Calculated properties

Calculations on a neutral Ti vacancy in TiTaNbIr in F-43m (32-atom cell) with HSE06 yield a DOS within ~0.4 eV of E_F of 0.637 states/eV per atom. Calculations on Pt₂CoNi₄Al₇ in #6 with r2SCAN yield a DOS within ~0.4 eV of E_F of 0.389 states/eV per atom, a spin polarization around the Fermi energy of -7.98 %, a largest single-site spin moment (m_max) of 1.027 μ_B and an energy of mixing ΔE_mix (reference states: Pt₂Ni₅Al₇ and Pt₂Co₅Al₇, both in space group P2/m) of 3.944 meV per atom. Calculations on Ga substituting for Si in Heusler MnCo2Si in Fm-3m (1 in 8) with AM05 yield a DOS within ~0.4 eV of E_F of 0.422 states/eV per atom, a spin polarization around the Fermi energy of 59.70 %, a net μ_spin per cell of 38.98 μ_B and a largest single-site spin moment (m_max) of 2.925 μ_B. Calculations on Sc₆As₄TeS in #12 with MS1 yield a DOS within ~0.4 eV of E_F of 0.328 states/eV per atom and an energy of mixing ΔE_mix (reference states: Sc₃As₂S and Sc₃As₂Te, both in space group Immm) of 4.483 meV per atom. With HSE06, we obtain for a neutral arsenic vacancy in VPd₅As in #123 (28 atoms/cell) a DOS within ~0.4 eV of E_F of 0.250 states/eV per atom, a spin polarization around the Fermi energy of 3.74 %, a net μ_spin per cell of 7.715 μ_B and a largest single-site spin moment (m_max) of 1.966 μ_B. Calculations on HfAuZn₄ in #191 with r²SCAN+SOC yield a DOS within ~0.4 eV of E_F of 0.341 states/eV per atom. Calculations on a substitutional niobium impurity at the hafnium site in Hf₂TiS₂Se₄ in #164 (1 out of 8) with r²SCAN+D3(BJ) yield a DOS within ~0.4 eV of E_F of 0.328 states/eV per atom. Calculations on a substitutional germanium impurity at the titanium site in dititanium carbide in #227 (1 out of 32) with PBEsol yield a DOS within ~0.4 eV of E_F of 0.542 states/eV per atom. With PBEsol, we obtain for BaCu₂P₄ in #139 a DOS within ~0.4 eV of E_F of 0.356 states/eV per atom. With HISS, we obtain for Mn₂CoAl₂B₂ in #65 a DOS within ~0.4 eV of E_F of 0.212 states/eV per atom, a spin polarization around the Fermi energy of -15.93 % and a largest single-site spin moment (m_max) of 1.013 μ_B. Calculations on Sn substituting for Ge (12-fold site) in Ta8Ge5 in R-3m (1 in 10) with r2SCAN yield a DOS within ~0.4 eV of E_F of 0.549 states/eV per atom. Calculations on HfTi₄Zn₅ in #123 with PBEsol yield a DOS within ~0.4 eV of E_F of 0.679 states/eV per atom. With GAM, we obtain for a neutral gold vacancy (next to 3 Ag and 9 Au) in Au₅Ag₂ in #2 (28 atoms/cell) a DOS within ~0.4 eV of E_F of 0.265 states/eV per atom. With MS-PBEl, we obtain for a substitutional hafnium impurity at the aluminum site in B2 cobalt monoaluminide (x_Hf = 3.7%) a DOS within ~0.4 eV of E_F of 0.500 states/eV per atom. Calculations on a substitutional gallium impurity at the indium site in Hf₃Fe₂In₃ in #157 (1 out of 9) with r²SCAN+SOC yield a DOS within ~0.4 eV of E_F of 0.700 states/eV per atom. Calculations on neutral calcium on the antimony site (3-fold site) in CaSb₃ in #12 (32 atoms/cell) with HSE06 yield a DOS within ~0.4 eV of E_F of 0.173 states/eV per atom. Calculations on Zr₂PdNiCu₂Ga₂ in #115 with optB88-vdW yield a DOS within ~0.4 eV of E_F of 0.416 states/eV per atom. With r2SCAN, we obtain for Gd3AlO in C222 a DOS within ~0.4 eV of E_F of 0.525 states/eV per atom and a largest single-site spin moment (m_max) of 7.098 μ_B. Calculations on Ta3Si in I-4 with OFR2 yield a DOS within ~0.4 eV of E_F of 0.647 states/eV per atom. Calculations on a substitutional lead impurity at the titanium site (next to 4 Nb and 8 Si) in Ti₂NbVSi₄ in #47 (x_Pb = 25%) with LDA yield a DOS within ~0.4 eV of E_F of 0.611 states/eV per atom. With BEEF-vdW, we obtain for Cu₅Sb in #12 a DOS within ~0.4 eV of E_F of 0.269 states/eV per atom. With LDA, we obtain for Y₃RhPd₂In₂Sn in #8 a DOS within ~0.4 eV of E_F of 0.650 states/eV per atom. Calculations on a substitutional lead impurity at the indium site (10-fold site) in BaLa₃In₂ in #26 (1 out of 8) with PBEsol yield a DOS within ~0.4 eV of E_F of 1.097 states/eV per atom. With N12, we obtain for LuZn₁₂ in #12 a DOS within ~0.4 eV of E_F of 0.225 states/eV per atom.